Calculated properties

| formula | space group | system | method | remark | valence band maximum below the vacuum level [eV] |
|---|---|---|---|---|---|
| beryllium copper gallium selenide (BeCuGaSe3) | #8 | (010) face, 3.8 Å film | PBEsol | - | 5.35 |
| KCrSeTe | R3m | (11-20) surface, 7.9 Å film | r2SCAN | - | 3.93 |
| Zn3SSeTe | Imm2 | (100) surface, 4.0 Å film | r2SCAN | - | 5.45 |
| ZrBr2 | R-3 | (10-11) surface, 14.5 Å film | r2SCAN+D3(BJ) | - | 4.81 |
| ZrGeSeTe3 | #36 | 2D form, 2 layers | r2SCAN-L | - | 4.87 |
| osmium ruthenium phosphide (OsRuP4) | #10 | (110) face, 5.0 Å film | HSEsol+SOC | - | 5.07 |
| cadmium oxide (CdO) | #140 | (101) face, 8.0 Å film | rev-vdW-DF2 | - | 5.50 |
| strontium copper selenide (SrCu2Se2) | #164 | (11-20) face, 8.2 Å film | HISS+SOC | - | 4.61 |
| potassium gold bromide (KAuBr3) | #12 | (100) face, 21.5 Å film | HISS | - | 6.46 |
| barium calcium telluride (Ba4CaTe5) | - | thin (11-20)-oriented layer, about 10 Å thick ({110} on the underlying cubic axes) | r2SCAN | - | 4.22 |
| ScSH(11-20) surface | #187 | 8.7 Å film | HSE06 | - | 5.72 |
| lithium azide (LiN3) | - | (010) face, 9.9 Å film | HSE06 | - | 6.68 |
| SnBe2GeP4(100) surface | #82 | 5.3 Å film | LDA | doubtful: the cells may differ in a second way, such as a distortion that only some of them made, so their differences needn't come from the stated change | 4.83 |
| Ga4InAs4Sb(100) surface | #44 | 8.3 Å film | mTASK | - | 4.84 |
| potassium palladium sulfide (K2PdS2) | #36 | (010) face, 17.2 Å film | r2SCAN+SOC | - | 3.18 |
| WO2Cl2 | - | S_Cl in a sheet, 25% S | r2SCAN | doubtful | 7.24 |
| TlSbO4(010) surface | #65 | 10.8 Å film | SOGGA | - | 7.22 |
| GaInNAs(11-20) surface | #160 | 9.3 Å film | LDA | - | 4.79 |
| Hf3Ti2S4Se6 | Cm | sheet, 2 layers | vdW-DF | doubtful | 5.57 |
| half-Heusler IrTiAs(110) surface | #216 | 4.2 Å film | HSE06 | - | 4.26 |
| tungsten tin sulfide (W4SnS10) | #8 | 2D form, 1 layer | HSE06+D3(BJ) | - | 5.80 |
| lithium tin bismuth telluride (LiSn3BiTe5) | - | thin (11-20)-oriented layer, about 9 Å thick (on the ordered crystal's own axes), with Ge for the outermost Sn | HSE03 | - | 4.74 |
| magnesium zinc oxide (Mg2ZnO3) | - | thin (001)-oriented layer, about 13 Å thick ({100} on the underlying cubic axes), with Cd for the outermost Zn | HLE17 | - | 4.34 |
| tin selenide (SnSe2) | #166 | 2D form, 1 layer | PBEsol+D3(BJ) | - | 5.91 |
| Sr2NbN3 | C2/c | (001) surface, 18.7 Å film | sX-LDA | - | 4.66 |
| Ge2O3 | - | 2D form | HSEsol | - | 6.65 |
| Y2Ge3N4O3 | - | (100) film, about 8 Å thick (on the ordered crystal's own axes), with P for the outermost N | LDA | - | 5.45 |
| calcium zirconium oxide (CaZrO3) | #63 | (010) face, 20.7 Å film | HISS | - | 4.29 |
| MnK2Cl4Br2(101) surface | #139 | 11.3 Å film | vdW-DF-C09 | - | 6.14 |
| Ga4In2As3Sb3(10-10) surface | #157 | 12.7 Å film | r2SCAN | - | 4.85 |
| AlGaAsSb(010) surface | #25 | 18.8 Å film | HISS | - | 5.31 |
| HfSSe | #15 | 2D form, 1 layer | r2SCAN+D3(BJ) | - | 6.22 |